DFT results

Crystal	Space group	Case	Theory	Remark	Mean interlayer spacing ⟨d⟩ [Å]
NbWS4	Pm	-	PBE+D3(BJ)	-	5.909
NbSnS2Se2	Pm	-	PBE+D3(BJ)	-	5.792
Ta2PdS6	C2/m, monoclinic	-	rev-vdW-DF2	-	5.829
ZrTi2SnTe8	P2/m, monoclinic	-	PBE+D3(BJ)	-	6.378
BiSb3Te6	Pm, monoclinic	-	PBE+D3(BJ)	-	9.994
LiOH	P4/nmm, tetragonal	nanosheet, 4-layer slab	r2SCAN+D3(BJ)	doubtful	4.144
HfPtSe3Te	Pm, monoclinic	-	PBE+D3(BJ)	-	6.075
MoReS3Se	Pm, monoclinic	-	PBE+D3(BJ)	-	6.132
Sn3S2Se4	Cm, monoclinic	-	PBE+D3(BJ)	-	5.942
GeP	C2/m	-	PBE+D3(BJ)	-	5.973
ZrSnS2Se2	Pm, monoclinic	-	PBE+D3(BJ)	-	5.937
ordered GaSe0.5S0.5	C2/m, monoclinic	-	r2SCAN+D3(BJ)	-	7.895
ordered W0.5Mo0.5Te2	C2/m, monoclinic	-	rev-vdW-DF2	-	7.068
Mo3S4Se2	Cm, monoclinic	-	PBE+D3(BJ)	-	6.130
HfNbSe4	P2/m	-	PBE+D3(BJ)	-	6.060
SrPbBr2I2	C2/m	-	PBE+D3(BJ)	-	6.764